First-principles data

HgIn₄P₄S in #160 | SevenNet-0+D3(BJ) (machine-learned potential) | lowest optical phonon at the zone centre (negative if imaginary): 19.66 cm⁻¹
Al₆CaPd in #123, (001)-plane biaxial strain: -0.8% | SG4 | lowest optical phonon at the zone centre (negative if imaginary): 106.7 cm⁻¹
Ga₂GeO₄ in #40 | r2SCAN meta-GGA | lowest optical phonon at the zone centre (negative if imaginary): 35.84 cm⁻¹ | mean electronic relative permittivity: 3.552 | long-wavelength refractive index (mean over directions): 1.885
MgScNO in Pmma | r2SCAN meta-GGA | lowest optical phonon at the zone centre (negative if imaginary): 130.2 cm⁻¹ | mean electronic relative permittivity: 4.595 | long-wavelength refractive index (mean over directions): 2.143
NbO₈P₂Sr in #12 | r2SCAN meta-GGA | lowest optical phonon at the zone centre (negative if imaginary): 31.03 cm⁻¹
H₆Mg₂Sr in #123 | optB86b-vdW | lowest optical phonon at the zone centre (negative if imaginary): 163.6 cm⁻¹
Gd₃OSc in #221, (001)-plane biaxial strain: -1.2% | DFT (PBEsol) (remark: not the ground state) | lowest optical phonon at the zone centre (negative if imaginary): 98.45 cm⁻¹
Al₂GaN₃ in #44, (001)-plane biaxial strain: +1% | r2SCAN meta-GGA | lowest optical phonon at the zone centre (negative if imaginary): 222.8 cm⁻¹ | mean lattice thermal conductivity at 300 K: 108.4 W/(m K) | mean lattice thermal conductivity at 300 K with a single isotope of each element: 113.6 W/(m K)
K2PdO3 in C2/m | r2SCAN meta-GGA | lowest optical phonon at the zone centre (negative if imaginary): 54.96 cm⁻¹
H₃PdRb in #194 | r2SCAN meta-GGA | lowest optical phonon at the zone centre (negative if imaginary): -240.4 cm⁻¹
F₅GaIn₂ in #107, under uniaxial strain of +2% in the [110] direction | rVV10 | lowest optical phonon at the zone centre (negative if imaginary): 31.81 cm⁻¹
Dion–Jacobson phase CsNb₃O₁₀Sr₂ | r2SCAN+D3(BJ)-ATM | lowest optical phonon at the zone centre (negative if imaginary): -29.01 cm⁻¹ | mean electronic relative permittivity: 4.289 | long-wavelength refractive index (mean over directions): 2.071 | birefringence (extraordinary less ordinary index): -0.133